Simulation summary

At the rVV10 level, a sheet of ZnPS3 (P-1) (1 layer) shows a calculated direct band gap of 2.792 eV.
At the r2SCAN+D3(BJ) level, a neutral Sn vacancy (next to 6 S) in HfSn3S6Se2 (Pm) (24-atom cell, from the pure elements) shows a defect formation enthalpy ΔH_f of 3.87 eV.
According to HSE06, the (11-20) surface of BaSrSbI (R3m) (4.9 Å film) has a specific surface energy of 0.43 J/m2.
According to MS0, the point defect As(N) (site 2 of 2) in monoclinic AuAgC4N4 (#13) (1 out of 16) (remark: doubtful: it includes the strain energy of another functional's geometry) has a substitution energy E_sub of 2.24 eV.
According to PBEsol, tetragonal CaNi2Ga2(100) (#139) (d_slab = 4.1 Å) has a specific surface energy of 1.26 J/m2.
At the PBEsol+DMFT level, HfCo2Al (Fm-3m) shows a largest paramagnetic-state d-shell local moment at long times of 0.367 μB and a maximum short-time (τ = 0) d-shell moment of 1.415 μB.
At the HSE06 level, the point defect V(Se)^× (next to 4 Hg) in monoclinic CdHg5Se2Te4 (#8) (pure-element reservoirs, 36-atom supercell) (remark: doubtful: it includes the strain energy of another functional's geometry) shows a defect formation enthalpy ΔH_f of 1.25 eV.
According to r2SCAN, the point defect In(Au)^× (site 3 of 7) in orthorhombic Au12CuIn3 (#38) (32-atom simulation cell) has an average outward relaxation of the first-neighbor shell around the defect of 0.021 Å and a largest displacement of a host atom of 0.153 Å.